DFT results

alpha-iron, -2.4% axial strain in the [001] direction; LAK; magnetic moment 2.58 μB/atom [observed: unstrained Fe (Im-3m): saturation moment per atom 2.22 μB (from saturation magnetisation)]
sodium indium iron oxide Na4InFe3O8 [C2/m]; r²SCAN; magnetic moment 0.31 μB/atom
chromium vanadium telluride Cr2VTe4 [C2/m], biaxially strained by -1% in the (001) plane; PBEsol; magnetic moment 1.04 μB/atom
Y3FeO6 [Cmc21]; PBE+U; magnetic moment 0.50 μB/atom